DFT results

[PBEsol] magnesium- and tungsten-codoped wurtzite GaN, with 12.5% and 4.17% of cation sites occupied, respectively, stress-free, one quasi-random Ga40Mg6W2N48 cell, uniform polarization reversal through the layered hexagonal structure (remark: the same calculation in r2SCAN+rVV10 missed its lab check; real films switch at far lower fields): Ec (intrinsic, max. path slope, forward) = 28.9 MV/cm, Ec (intrinsic, max. path slope, backward) = 29.3 MV/cm
[rev-vdW-DF2] the reaction Ru(acac)2(CO)2* → Ru(acac)2(CO)* + CO* on Al-terminated RuAl(100) precovered with 14.9 Al per nm², 1.61 nm² cell, acac: acetylacetonate (remark: the layer is metastable): Ru–C distance in the transition state, breaking bond = 3.04 Å, ν‡ (magnitude of the imaginary frequency, fixed slab) = 101 cm⁻¹, transition-state net Bader charge of the adsorbate = -3.08 e, zero-point vibrational energy correction to the forward reaction barrier = -0.02 eV
[r2SCAN+rVV10] wurtzite Zn0.67Mg0.33O with Sr on 16.7% of the cation sites, stress-free, one quasi-random Zn24Mg16Sr8O48 cell, uniform polarization reversal through the layered hexagonal structure: volume per cation site at the transition state = 24.81 Å³, ratio of lattice constants c/a at the transition state = 1.267, computed energy band gap (at the transition state) = 2.11 eV
[r2SCAN] amorphous Ga-Zn-O with Ga:Zn = 2:1, Ga atom (bonded to 4 O; 3.97 Å from the defect) at interstitial H (charge -1; as a hydroxyl; nearest metals Ga at 2.4 Å, Zn at 2.5 Å, Zn at 3.1 Å, Ga at 3.1 Å and Zn at 3.2 Å) (remark: such values missed their lab check; a learned potential made the glass; it may ionize in a larger cell; metals trap two of the electrons): ⁷¹Ga C_Q = 20.6 MHz, EFG asymmetry parameter η = 0.38